Calculated properties

Formula  System  Method  Remark  Longitudinal surface stress along the 7.16 Å edge of the surface cell (negative if compressive) [N/m]  Transverse surface stress (90° to the 7.16 Å cell axis, tensile > 0) [N/m]  Magnitude of the surface shear stress along the 7.16 Å cell edge [N/m]
unsupported 5-cation-layer Hf0.5Zr0.5O2 (101) slab cleaved from the tetragonal P42/nmc phase  hkl relative to a 3.6 Å × 3.6 Å × 5.2 Å cell, alternating Hf and Zr cation planes, each surface covered with 6 H2O per 45 Å² cell  r²SCAN+rVV10  not checked against measurements  -0.89  1.26  0.21